| formula | system | method | remark | net charge on S from ground-state IAO population analysis [e] |
|---|---|---|---|---|
| Al₂O₃ on InGaZnO₄ (both amorphous) | added S atom (bonded to 3 O at 1.51 to 1.61 Å; 2.3 Å into the amorphous InGaZnO4 from the interface) at an O vacancy with added S (charge +6; 2.3 Å into the amorphous InGaZnO4 from the interface) in a stack | HSE06 | one small model of the interface; includes a wider rearrangement of the stack; an unsure alignment; atoms move off their sites; the passivant doesn't stay bonded at the defect | 1.69 |